DFT results

r2SCAN+rVV10 predicts that rutile TiO2 with 1 Si for Ti in 8 formula units ((101) film clamped to the lattice of IrO2, space group P-1, the ideal rutile cell's axes) (remark: this method missed its lab check; r2SCAN+rVV10 missed a lab check of how strain shifts anatase's soft mode; undoped rutile TiO2 comes out much too soft) has a soft-mode frequency along a of 167 cm-1, a soft-mode frequency along b of 180 cm-1, a soft-mode frequency along c of 122 cm-1, a soft-mode share of the ionic permittivity along a of 0.51, a soft-mode share of the ionic permittivity along b of 0.66 and a soft-mode share of the ionic permittivity along c of 0.41.
rev-vdW-DF2//r2SCAN+rVV10 predicts that the reaction TaCl5 → TaCl4* + Cl* at a full inhibitor layer of aniline (bound by aniline → C6H6N* + ½ H2; 2.6 per nm²) on clean Mo(110) (1.54 nm² of surface per supercell) (remark: not checked against measurements; the inhibitors move aside, over an unknown barrier) has a reaction energy (from the separated reactants to the adsorbed products) of -0.10 eV.
r2SCAN on r2SCAN+rVV10 geometries predicts that a Si atom (in C3H7Cl2Si; bonded to C and 2 Cl, and to O of the surface) of the adsorbed product of the step O-H* + Si(nPr)Cl3 → O-Si(nPr)Cl2* + HCl on OH-terminated amorphous SiO2 (4.1 OH nm⁻²) (adsorption density 0.69 nm⁻²) (remark: one small patch, and a learned potential made the glass; the surface is metastable, as it has a lower form; the product may have lower forms) has a Bader charge of Si (ground state) of 2.93 e, a Bader charge of Si (with the core hole, counting its charge) of 2.41 e and an adsorbate's gain of Bader electrons with the core hole (which overstates the charge transfer) of 0.21.
PBEsol + a Boltzmann size-effect model gives hexagonal SrPt3Al2 (P6/mmm) ((10-10)-oriented single crystal, current direction [0001], completely diffuse boundary scattering at the surfaces) (remark: not checked against measurements; its bulk resistivity comes from a calculation that missed its lab check; the lattice has imaginary phonons at 295 K in one or more functionals) a square-wire resistivity at 295 K (5 nm wide) of 11.0 μΩ cm, a square-wire resistivity at 295 K (10 nm wide) of 7.99 μΩ cm and a square-wire resistivity at 295 K (20 nm wide) of 6.50 μΩ cm.
HSE06 on r2SCAN geometries gives an O atom (bonded to 1 Ga and 3 Zn; 2.78 Å from the defect) at an O vacancy holding one H (charge +1; as H on metal; the missing O was bonded to 2 Ga and 1 Zn; nearest metals Ga at 1.8 Å, Zn at 2.3 Å, Ga at 2.3 Å, Zn at 3.1 Å and Ga at 3.1 Å) in amorphous In-Ga-Zn oxide (In:Ga:Zn = 1:3:6) (remark: such values missed their lab check; a learned potential made the glass) a quadrupole coupling C_Q of ¹⁷O of 2.29 MHz.
ωB97M-V/SMD//B3LYP-D4 predicts that the rupture of the silicon-silicon dimer bond of SiH-Si by the aqueous OH⁻ anion in a model silicon cluster (a nine-atom cage taken from Si(100) and passivated with hydrogen) (1 M etchant, 3 more waters treated explicitly, associative channel) (remark: this method missed its lab check) has a Gibbs energy barrier at 25 °C (largest rise from the reactants or any minimum reached first) of 48.5 kJ/mol, a log10 of the Eyring rate per bond in s⁻¹ (25 °C, 1 mol/L of etchant) of 4.3 and a log10 of the second-order Eyring rate constant per bond in L mol⁻¹ s⁻¹ (25 °C, dilute limit) of 4.3.
LAK on r2SCAN geometries gives an In atom (bonded to 6 O at 2.07 to 2.31 Å) (the lower in coupling of 2 such) in amorphous indium zinc oxide with an atomic In:Zn ratio of 1:1 (sample 2, generated by quenching, no defect introduced) (remark: such values missed their lab check, which had only other elements; a learned potential made the glass; the sign means little, as η is near 1) a quadrupole coupling C_Q of ¹¹⁵In of -221 MHz.
r2SCAN+rVV10 gives tricarbonyl(trimethylenemethane)ruthenium adsorbed on a full inhibitor layer of butylphosphonic acid (bound by BuPO3H2 + OH* → PC4H10O3* + H2O; 5.6 per nm²) on Cu2O(100) with 5.6 bridging OH per 100 Å² (model for the native oxide on copper) (1.43 nm² of surface per supercell) (remark: not checked against measurements) a molecular adsorption energy (negative if bound) of -0.37 eV.